Calculated properties

crystal, symmetry, method, calculated VBM–CBM gap [eV]
WCr2PtP, P4/mmm, DFT (LDA), 0.00